AM05 gives CaCuSi$_{2}$ (#194) a volume of 17.9 Å³/atom.
OFR2 predicts that SnSi$_{4}$C (#44) (under 4 GPa) has a volume of 17.7 Å³/atom.